Simulation summary

Within SCAN, TaCoPtAl (space group #216) is found to have a net spin moment of 0.5 μB per atom.
Within MS1, HgZn3SSe3 (space group Cm) (+2.4% biaxial strain in the (001) plane) is found to have a calculated direct band gap of 0.878 eV.
WRu$_8$ (space group #139) (shear strain of +1.5% between the [001] and [110] directions) was studied in r2SCAN, where its nearest-neighbor distance averaged over all atoms equals 2.662 Å, its shortest Ru nearest-neighbour distance equals 2.651 Å and its longest Ru bond length in the first coordination shell equals 2.734 Å.
Within PBEsol, Li$_2$CdSiS$_2$Se$_2$ (space group #7) is found to have a strong optical absorption onset E$_{onset}$ at 10 μm⁻¹ of 3.141 eV, a reflectance R at λ = 589 nm of 20.82 %, an index of refraction n for 589 nm light of 2.679, an imaginary refractive index (589 nm) of 0.016, an index of refraction n for 193 nm light of 2.477 and an imaginary refractive index (193 nm) of 1.470.
Within PBEsol, Zn3Sn2Se2Te3 (space group C2/m) is found to have a B$_0$ of 46 GPa.
Hf2PdO (space group Cmcm) was studied in SevenNet-l3i5 (machine-learned potential), where its V/N equals 16 Å³/atom.
Ba$_2$Fe$_4$P$_3$Sb (space group #38) was studied in PBE, where its net spin moment equals 0.0 μB per atom.
BiSbTe (space group #62) was studied in vdW-DF2 (remark: without LO-TO splitting), where its top zone-centre optical mode equals 157 cm-1.
Au5Sn4Bi (space group P3m1) was studied in BEEF-vdW, where its heat of formation equals 0.0 eV atom⁻¹.
Within WC, CaCu$_3$O$_4$ (space group #65) (-1.5% axial strain along [010] at fixed cross-section) is found to have a density of states within about 0.2 eV of the Fermi energy of 0.370 states/eV per atom and a largest single-site spin moment (m$_{max}$) of 0.000 μ_B.
MnFePtNi5 (space group Amm2) was studied in HSEsol, where its calculated E$_g$ equals 0.0 eV.
Within TASK, ScCr$_2$Si$_2$ (space group #139) (keeping the SmCr$_2$Si$_2$ lattice) (remark: doubtful) is found to have a spin polarization ratio near the Fermi energy of 9.72 %.